Calculated properties

formula & symmetry & functional & remark & incompressibility [GPa] \\
\hline
ordered Hf$_{0.25}$Zr$_{1.75}$O & Cm, #8 & r²SCAN & - & 167 \\
Cu5Ge & Cmmm & PET-MAD-S 1.6 (machine-learned potential) & - & 125 \\
MgSc$_2$Ge$_2$ & P4/mbm, #127 & PET-OMat-S (machine-learned potential) & - & 83 \\
Cd$_5$SSe$_2$Te$_2$ & Cm, #8 & Stillinger-Weber (force field) & - & 49 \\
Fe2AlCd11 & Cm & MACE-MPA-0 (machine-learned potential) & - & 52 \\
BeCuAgCl4 & I-4 & GFN1-xTB (tight binding) & - & 30 \\
BaPo & Fm-3m & PBEsol+D3 & - & 33 \\
Au$_9$Cu & P2/m, #10 & PET-OMat-S (machine-learned potential) & doubtful & 136 \\
Ti$_2$Ni$_2$Sn & P4$_2$/mnm, #136 & MACE-MPA-0 (machine-learned potential) & - & 138 \\
BaSrSnO4 & Cmc21 & rigid-ion Morse (force field) & doubtful & 104 \\
Ag$_2$CrGaF$_8$ & Cmmm, #65 & PET-OMat-S (machine-learned potential) & - & 47 \\
Ti$_4$Ga$_5$Sn & P4/m, #83 & GGA-PBEsol & - & 116 \\
V$_4$SnC$_2$Se & P$\bar{6}$m2, #187 & SevenNet-l3i5 (machine-learned potential) & - & 160 \\
La$_2$Pd$_6$SnGe & C2/m, #12 & r²SCAN & - & 92 \\
K2Au2ZrTe4 & C222 & r²SCAN & - & 25 \\
Ta8Nb2MoW & I4/mmm & PET-MAD-S 1.6 (machine-learned potential) & - & 143 \\